Simulation summary

Pb2ZrTiO6 (P4mm), P4mm order with 67% unlike pairs by PBEsol+U (remark: doubtful: it includes the strain energy of another functional's geometry) -> energy difference ΔE with respect to the I4mm ordered configuration -13.28 meV per atom